DFT results

Hf2Cu2PbSiAs2 in P-4m2, #115; r2SCAN+SOC; computed bandgap energy 0.00 eV
In3GaTa4O16 in C2; hybrid DFT (HSE06); computed minimum direct energy gap 5.448 eV
NiMoF6 in R-3; hybrid DFT (HSE06); Debye temperature from elastic constants 343.8 K
Zr4PdNi in I422, #97; HSE12; lowest zone-center optical phonon frequency (negative if imaginary) 113.4 cm^-1
NbPt2 in Fd-3m, #227; DFT-PBEsol; computed bandgap energy 0.00 eV
Mn3Pb in P4mm, #99; PBEsol+DMFT; largest persistent d-electron local moment in the paramagnet 3.677 μB; largest equal-time local magnetic moment of any d shell 3.792 μB
Cu4ZnAl in C2/m, #12; DFT-PBEsol; ΔE_f -0.14 eV per atom
LaLiCu2Ni2 in P-3m1, -1% biaxial strain in the (10-10) plane; DFT (r2SCAN); computed bandgap energy 0.00 eV
NbW2Co4 in I4mm, #107, constrained to the NbW2Mo4 lattice; DFT-PBEsol; computed bandgap energy 0.00 eV
K2LaNb5O15 in P4/mbm, #127, -3.6% biaxial (001) strain at constant perpendicular cell length; AM05; reciprocal of the direction-averaged inverse hole effective mass 2.609 m_0
TlCuO2 in P63/mmc, #194, (0001) biaxial strain, ε = +1.5%; DFT-PBEsol; average volume per atom 15.6 Å³/atom
BeCd4Se5 in I-4; DD-r2SCANH; computed bandgap energy 2.17 eV
Ta8N in P42/mnm, #136; DFT-PBEsol; computed bandgap energy 0.00 eV
Rh4Ru5 in I4/mmm, #139; DFT-PBEsol; ΔE_f 0.03 eV per atom
Pd8Se7S in P1, at 4.5 GPa; BEEF-vdW (remark: doubtful: the average over energy may be far from the value at the Fermi level itself, and can even change the other way); density of states within about 0.4 eV of the Fermi energy 0.348 states/eV per atom
GaAl2N2As in P3m1, #156; DFT-PBEsol; average volume per atom 13.9 Å³/atom
LaBi4ScO9 in Cm, #8; MACE-MPA-0 (machine-learned potential); ΔE_f -2.05 eV per atom
Ba3RhC3N3 in P63/m, #176, at 8 GPa; ωB97X; computed minimum direct energy gap 6.084 eV
Ti3NbRu3Co in Amm2, #38; vdW-DF-cx (remark: doubtful: it includes the strain energy of another functional's geometry); ΔE_f -0.55 eV per atom
ordered Nb3Al0.5In0.5 in Pm-3, #200; mBEEF; average volume per atom 17.6 Å³/atom
C20H10I8O4 in P-1, #2; SevenNet-l3i5+D3(BJ) (machine-learned potential); average volume per atom 16.1 Å³/atom
Ta5S8 in C2/m, #12; r2SCAN+D3(BJ); shortest S–neighbor distance in the first coordination shell 2.423 angstrom; d_max from S to its first coordination shell 2.531 angstrom
Au2AsBi in I-42d; MACE-MPA-0 (machine-learned potential) (remark: without LO-TO splitting); maximum zone-center phonon frequency (no LO-TO splitting) 231 cm^-1
Sc4SbS2 in Cmcm; DFT-PBEsol; density of states within about 0.4 eV of the Fermi energy 0.587 states/eV per atom; G_Hill 45.68 GPa; E_Hill 117.9 GPa; isotropic Poisson ratio (VRH) 0.290; longitudinal sound velocity v_l (polycrystalline) 5.930 km/s; polycrystalline transverse sound velocity 3.223 km/s